We ran MACE-MPA-0 (machine-learned potential) on SrLaPt₂Ga₂ [P-3m1] and found that its bulk modulus is 62 GPa.